Simulation summary

[r2SCAN+rVV10] bare Mo(110), bis(acetylacetonato)dioxomolybdenum adsorbed on a full inhibitor layer of acetic acid (bound by AcOH → C2H3O* + O* + ½ H2; 3.9 per nm²), 1.54 nm² cell: minimum O(molecule)–Mo(surface) distance = 2.03 Å, h(Mo) of the precursor above the uppermost heavy atom of the unperturbed layer = -0.1 Å, net charge of the adsorbed molecule by Bader charge analysis = -1.53 e